L12 Pt3Al (under uniaxial strain of -0.75% in the [111] direction) was studied in PBEsol, where its lowest Γ-point phonon frequency excluding acoustic modes (imaginary reported as negative) equals 102.4 cm-1.
copper(I) cyanide (CuCN) (R3m) (constrained to the AgCN lattice) was studied in rVV10, where its lowest Γ-point phonon frequency excluding acoustic modes (imaginary reported as negative) equals 200.4 cm-1.
TiPd2 (I4/mmm) (under uniaxial strain of -1% in the [001] direction) was studied in PET-MAD-S 1.6 (machine-learned potential), where its lowest Γ-point phonon frequency excluding acoustic modes (imaginary reported as negative) equals 138.5 cm-1.
Within PBEsol, Mg2Zn2S3Te (R3m) is found to have a lowest Γ-point phonon frequency excluding acoustic modes (imaginary reported as negative) of 28.31 cm-1.
Within r2SCAN, L12 CrPt3 ((110) in-plane biaxial strain of +2.25%) is found to have a lowest Γ-point phonon frequency excluding acoustic modes (imaginary reported as negative) of 105.8 cm-1.
Within PBEsol, Cu2ZnSiS2Te2 (C2) ((001) in-plane biaxial strain of -1.5%) is found to have a lowest Γ-point phonon frequency excluding acoustic modes (imaginary reported as negative) of 61.80 cm-1.
NbWRuC3 (Cm) was studied in PET-OMAD-S (machine-learned potential), where its lowest Γ-point phonon frequency excluding acoustic modes (imaginary reported as negative) equals 181.8 cm-1.
Sr4Cd4SiGe3 (I4mm) was studied in PBEsol, where its lowest Γ-point phonon frequency excluding acoustic modes (imaginary reported as negative) equals 64.58 cm-1.
Sr2Mg2PdPtSi4 (C222) ((100) in-plane biaxial strain of +2.25%) was studied in r2SCAN, where its lowest Γ-point phonon frequency excluding acoustic modes (imaginary reported as negative) equals 69.78 cm-1.
Within r2SCAN, lanthanum copper oxysulfide (LaCuOS) (P4/nmm) (P = 5 GPa) is found to have a lowest Γ-point phonon frequency excluding acoustic modes (imaginary reported as negative) of 74.29 cm-1, an average high-frequency dielectric constant of 6.788 and a directionally averaged long-wavelength refractive index of 2.605.
Sc2Se2Te (Immm) was studied in HISS, where its lowest Γ-point phonon frequency excluding acoustic modes (imaginary reported as negative) equals 48.91 cm-1.
NaAg4I5 (I4/mmm) was studied in GFN1-xTB (tight binding), where its lowest Γ-point phonon frequency excluding acoustic modes (imaginary reported as negative) equals 19.95 cm-1.
Within r2SCAN, Mg4ZnCdO6 (C2/m) is found to have a lowest Γ-point phonon frequency excluding acoustic modes (imaginary reported as negative) of 115.6 cm-1, an average high-frequency dielectric constant of 3.611 and a directionally averaged long-wavelength refractive index of 1.900.
CsRbP2F8 (C2) (constrained to the CsRbAs2F8 lattice) was studied in r2SCAN, where its lowest Γ-point phonon frequency excluding acoustic modes (imaginary reported as negative) equals 34.79 cm-1, its average high-frequency dielectric constant equals 2.023 and its directionally averaged long-wavelength refractive index equals 1.422.
TiO2 (Pnma) was studied in PBEsol, where its lowest Γ-point phonon frequency excluding acoustic modes (imaginary reported as negative) equals 84.87 cm-1, its mean phonon thermal conductivity κph at a temperature of 300 K equals 10.22 W/m-K and its orientation-averaged phonon thermal conductivity at room temperature for isotopically pure material equals 10.27 W/m-K. As measured, TiO2 (phase not stated) has a thermal conductivity of 8 W/(m K) (ceramic, 298 K).
wurtzite indium phosphide (P63mc) was studied in LDA, where its lowest Γ-point phonon frequency excluding acoustic modes (imaginary reported as negative) equals 50.95 cm-1.
zinc selenide (ZnSe) (under uniaxial strain of +0.75% in the [110] direction) was studied in r2SCAN, where its lowest Γ-point phonon frequency excluding acoustic modes (imaginary reported as negative) equals 202.6 cm-1, its average high-frequency dielectric constant equals 6.412 and its directionally averaged long-wavelength refractive index equals 2.532. In the lab, unstrained ZnSe (F-43m) shows a refractive index of 2.42 (infrared). In the lab, unstrained ZnSe (zincblende, F-43m) shows an electronic permittivity of 6.2 (300 K).
Cs2SrCaCl6 (Fm-3m) was studied in PET-MAD-S 1.6 (machine-learned potential), where its lowest Γ-point phonon frequency excluding acoustic modes (imaginary reported as negative) equals -64.16 cm-1.
AgCu5 (P4/mmm) was studied in HSE06, where its lowest Γ-point phonon frequency excluding acoustic modes (imaginary reported as negative) equals 72.91 cm-1.
Within PBEsol, V2Co3Al (P4/mmm) is found to have a lowest Γ-point phonon frequency excluding acoustic modes (imaginary reported as negative) of 137.9 cm-1.
Within MACE-MPA-0 (machine-learned potential), Ca2Cu2AsSb (P-6m2) ((10-10) in-plane biaxial strain of -2.4%) is found to have a lowest Γ-point phonon frequency excluding acoustic modes (imaginary reported as negative) of 49.42 cm-1.
Within r2SCAN, SrIn4AgPd2 (Immm) is found to have a lowest Γ-point phonon frequency excluding acoustic modes (imaginary reported as negative) of 45.17 cm-1.
Hg7Cu (Fmmm) (on the lattice of Ag7Cu) was studied in PET-OMAD-S (machine-learned potential), where its lowest Γ-point phonon frequency excluding acoustic modes (imaginary reported as negative) equals 20.44 cm-1.
MgLaCuGa (F-43m) was studied in HSE06, where its lowest Γ-point phonon frequency excluding acoustic modes (imaginary reported as negative) equals 87.52 cm-1.